First-principles data

Task: estimate the HSE06 on r²SCAN+rVV10 geometries result for cubic zinc-blende GaN with 16.7% of the cations substituted by Mg and 8.33% by Ta (stress-free, Ga36Mg8Ta4N48 SQS supercell, one configuration) (remark: this method missed its lab check).
Answer: calculated bandgap energy (counting any defect levels) 2.06 eV

Q: What does HSE06 on r²SCAN+rVV10 geometries give for wz-GaN:Ca,Si with 16.7% Ca and 16.7% Si as percentages of all cation sites ((0001) film, 0% biaxial strain, one Ga32Ca8Si8N48 SQS, lowest-barrier unconstrained switching path found, 48 f.u.)?
A: The calculated bandgap energy (at the transition state) is 2.62 eV.

Task: estimate the HSE06 on r²SCAN+rVV10 geometries result for wz-AlN:Mg,Hf with 8.33% Mg and 8.33% Hf as percentages of all cation sites ((0001) film, 0% biaxial strain, one Al40Mg4Hf4N48 SQS, lowest-barrier unconstrained switching path found, 48 f.u.).
Answer: calculated bandgap energy (at the transition state) 3.90 eV

Q: What does DD-PBE0 on r²SCAN+rVV10 geometries give for Sr4Sn3O10 (P21/c, No. 14) (remark: the Ruddlesden-Popper cell can't hold tilts that may lower it)?
A: The calculated bandgap energy is 4.58 eV.

Task: estimate the DFT-PBEsol result for polar orthorhombic ZrO2 (space group 29) with cation-site Er at 6.25% and compensating O vacancies on 1.56% of the O sublattice (Zr30Er2O63 SQS supercell, one configuration, matched to the polar phase's (111) plane at 0% biaxial strain, own lowest-energy orientation) (remark: not checked against measurements; 4f levels left out).
Answer: calculated bandgap energy (counting any defect levels) 3.33 eV

Task: estimate the HSE06 on r²SCAN+rVV10 geometries result for B-Y co-doped h-BN-like AlN (4.17% B, 4.17% Y of cation sites), constrained to be planar (stress-free, Al44B2Y2N48 SQS supercell, one configuration) (remark: this method missed its lab check).
Answer: calculated bandgap energy (counting any defect levels) 4.04 eV

Q: What does DD-PBE0 on r²SCAN+rVV10 geometries give for perovskite-phase BaTiO3 with Nd occupying 4 of the Ba sites and Al occupying 4 of the Ti sites in 8 formula units (single SQS, unstressed, space group Cc (No. 9)) (remark: not checked against measurements; 4f levels left out)?
A: The calculated bandgap energy is 3.96 eV.

Task: estimate the DFT-PBEsol result for t-phase HfO2 (space group P42/nmc) with 3.12 cation% Ca and 3.12 cation% W (stress-free, Hf30CaWO64 SQS supercell, one configuration) (remark: not checked against measurements).
Answer: calculated bandgap energy (counting any defect levels) 2.72 eV

Q: What does HSE06 on r²SCAN+rVV10 geometries give for anatase TiO2:Dy,H (1 Dy replacing Ti, 1 interstitial H, 16-formula-unit cell) (lowest-energy configuration found, zero stress, space group Pm) (remark: not checked against measurements; 4f levels left out)?
A: The calculated bandgap energy is 3.72 eV.

Q: What does r²SCAN+rVV10 give for polar orthorhombic HfO2 (space group 29) with cation-site Ca at 6.25% and compensating O vacancies on 3.12% of the O sublattice (Hf30Ca2O62 SQS supercell, one configuration, matched to the polar phase's (111) plane at 0% biaxial strain, own lowest-energy orientation) (remark: not checked against measurements)?
A: The calculated bandgap energy (counting any defect levels) is 4.00 eV.

Task: estimate the DD-PBE0 on r²SCAN+rVV10 geometries result for rock-salt MgO with 2 Al for Mg and 2 Li for Mg in 16 formula units (lowest arrangement found, stress-free, space group P4/mmm) (remark: not checked against measurements).
Answer: calculated bandgap energy 8.44 eV

Q: What does DFT (LDA) give for Ca-Hf co-doped h-BN-like AlN (16.7% Ca, 16.7% Hf of cation sites), constrained to be planar (in-plane lattice fixed to that of wurtzite (0001) at +1% biaxial strain, one Al32Ca8Hf8N48 special quasirandom structure) (remark: the same calculation in HSE06 missed its lab check)?
A: The calculated bandgap energy (counting any defect levels) is 0.74 eV.

Task: estimate the r²SCAN+rVV10 result for polar orthorhombic (Pca21) ZrO2 with Be on 3.12% of the cation sites and compensating vacancies on 1.56% of the O sites (clamped to the polar phase's (111) plane at +2% biaxial strain, in its own lowest orientation, one quasi-random Zr31BeO63 cell) (remark: not checked against measurements).
Answer: calculated bandgap energy (counting any defect levels) 4.16 eV

Task: estimate the DFT (LDA) result for O-deficient orthorhombic Pca2_1 Hf0.5Zr0.5O2 with uncompensated vacancies on 1.56% of the O sites (Hf16Zr16O63 SQS supercell, one configuration, matched to the polar phase's (001) plane at 0% biaxial strain, own lowest-energy orientation) (remark: not checked against measurements).
Answer: calculated bandgap energy (counting any defect levels) 1.40 eV

Task: estimate the HSE06 on r²SCAN+rVV10 geometries result for t-Hf0.75Zr0.25O2:Gd (P42/nmc) with 12.5% Gd on the cation sublattice and 3.12% charge-compensating V_O on the O sublattice (stress-free, Hf21Zr7Gd4O62 SQS supercell, one configuration) (remark: not checked against measurements; nearer to cubic than to tetragonal; 4f levels left out).
Answer: calculated bandgap energy (counting any defect levels) 5.77 eV

Q: What does DFT (LDA) give for Be/Hf co-doped rocksalt GaN with 16.7% Be and 16.7% Hf on the cation sites (stress-free, Ga32Be8Hf8N48 SQS supercell, one configuration) (remark: the same calculation in HSE06 missed its lab check)?
A: The calculated bandgap energy (counting any defect levels) is 1.97 eV.

Task: estimate the DFT-HSE06 result for polar Pca2₁ HfO2 with cation-site fractions of 6.25% La and 3.12% W (stress-free, Hf29La2WO64 SQS supercell, one configuration) (remark: not checked against measurements).
Answer: calculated bandgap energy (counting any defect levels) 4.16 eV

Task: estimate the HSE06 on r²SCAN+rVV10 geometries result for cubic zinc-blende AlN with 16.7% of the cations substituted by In and 16.7% by La (stress-free, Al32In8La8N48 SQS supercell, one configuration) (remark: this method missed its lab check).
Answer: calculated bandgap energy (counting any defect levels) 2.84 eV

Task: estimate the HSE06 on r²SCAN+rVV10 geometries result for GaN with 2.08% of anion sites occupied by As, in the layered hexagonal form held flat (Ga48N47As cell at its equilibrium lattice parameters) (remark: this method missed its lab check).
Answer: calculated bandgap energy (counting any defect levels) 2.39 eV

Task: estimate the HSE06 on r²SCAN+rVV10 geometries result for wz-GaN:Be,Sn with 8.33% Be and 8.33% Sn as percentages of all cation sites (stress-free, Ga40Be4Sn4N48 SQS supercell, one configuration) (remark: this method missed its lab check).
Answer: calculated bandgap energy (counting any defect levels) 2.63 eV

Task: estimate the HSE06 on r²SCAN+rVV10 geometries result for layered hexagonal (held flat) AlN with Be on 25% of the cation sites and Ti on 25% of the cation sites (stress-free, one quasi-random Al24Be12Ti12N48 cell) (remark: this method missed its lab check).
Answer: calculated bandgap energy (counting any defect levels) 1.23 eV

Q: What does HSE06 on r²SCAN+rVV10 geometries give for wz-AlN:Be,Hf with 25% Be and 25% Hf as percentages of all cation sites (stress-free, Al24Be12Hf12N48 SQS supercell, one configuration) (remark: this method missed its lab check)?
A: The calculated bandgap energy (counting any defect levels) is 3.48 eV.

Q: What does HSE06 on r²SCAN+rVV10 geometries give for In-substituted rutile TiO2 (24-f.u. supercell, 2 In_Ti, 1 oxygen vacancy) (lowest in energy of the arrangements tried, cell shape and volume relaxed, space group P1) (remark: not checked against measurements; the rutile cell can't hold a distortion that may lower it)?
A: The calculated bandgap energy is 3.66 eV.

Q: What does HSE06 on r²SCAN+rVV10 geometries give for polar Pca2₁ ZrO2 with cation-site fractions of 6.25% La and 6.25% Nb ((001) thin film, in-plane biaxial strain 0%, one Zr28La2Nb2O64 quasirandom supercell, homogeneous ferroelectric switching along the polar/spacer layer-exchange path)?
A: The calculated bandgap energy (at the transition state) is 4.84 eV.

Task: estimate the DD-PBE0 on r²SCAN+rVV10 geometries result for CaTiO3 in the perovskite structure with 1 H_i and 1 Ti-site Sc per 8 f.u. (lowest in energy of the arrangements tried, cell shape and volume relaxed, space group P1) (remark: not checked against measurements).
Answer: calculated bandgap energy 3.99 eV

Task: estimate the r²SCAN+rVV10 result for polar Pca2₁ HfO2 with cation-site fractions of 9.38% Ga and 9.38% V (stress-free, Hf26Ga3V3O64 SQS supercell, one configuration) (remark: not checked against measurements).
Answer: calculated bandgap energy (counting any defect levels) 2.04 eV

Task: estimate the HSE06 on r²SCAN+rVV10 geometries result for tetragonal (P42/nmc) ZrO2 with Nd on 6.25% of the cation sites and compensating vacancies on 1.56% of the O sites (clamped to the polar phase's (111) plane at -2% biaxial strain, in its own lowest orientation, one quasi-random Zr30Nd2O63 cell) (remark: not checked against measurements; 4f levels left out).
Answer: calculated bandgap energy (counting any defect levels) 5.59 eV

Q: What does HSE06 on r²SCAN+rVV10 geometries give for wz-GaN:Mg,Zr with 16.7% Mg and 16.7% Zr as percentages of all cation sites ((0001) film, 0% biaxial strain, Ga32Mg8Zr8N48 SQS cell, homogeneous polarization switching via the h-BN-like structure)?
A: The calculated bandgap energy (at the transition state) is 2.51 eV.

Q: What does HSE06 on r²SCAN+rVV10 geometries give for polar orthorhombic Hf0.75Zr0.25O2 (space group 29) with cation-site Ba at 6.25% and compensating O vacancies on 3.12% of the O sublattice (stress-free, one Hf23Zr7Ba2O62 SQS, homogeneous ferroelectric reversal, oxygen shifting across the cation planes via the Pbcm phase)?
A: The calculated bandgap energy (at the transition state) is 5.12 eV.

Q: What does HSE06 on r²SCAN+rVV10 geometries give for polar orthorhombic (Pca21) HfO2 with uncompensated vacancies on 3.12% of the O sites ((001) film at -2% biaxial strain, Hf32O62 cell, uniform polarization reversal through the tetragonal structure)?
A: The calculated bandgap energy (at the transition state) is 2.28 eV.

Task: estimate the HSE06 on r²SCAN+rVV10 geometries result for wurtzite Al0.75Sc0.25N with Be on 8.33% of the cation sites and O on 8.33% of the anion sites (stress-free, one quasi-random Al32Sc12Be4N44O4 cell) (remark: this method missed its lab check).
Answer: calculated bandgap energy (counting any defect levels) 4.77 eV

Q: What does DFT-PBEsol give for co-substituted orthorhombic HfO2 (space group Pbcn, No. 60) with 6.25% Sc occupancy of the cation sites and 3.12% H occupancy of the anion sites (stress-free, Hf30Sc2O62H2 SQS supercell, one configuration) (remark: not checked against measurements)?
A: The calculated bandgap energy (counting any defect levels) is 4.60 eV.